First-principles data

## a-InGaZnO4 model prepared by cooling at 3 K/ps, In atom (bonded to 5 O and 1 H; to 6 O without the defect; 2.04 Å from the defect) at an O vacancy holding one H (charge +1; as H on metal; the missing O was bonded to 3 In; nearest metals In at 1.9 Å, In at 2.2 Å, In at 2.3 Å, Ga at 2.9 Å and Ga at 3.5 Å)
DFT-r2SCAN results
remark: such values missed their lab check, which had only other elements; a learned potential made the glass
¹¹⁵In quadrupolar coupling constant C_Q: 217 MHz
quadrupolar asymmetry parameter ηQ: 0.12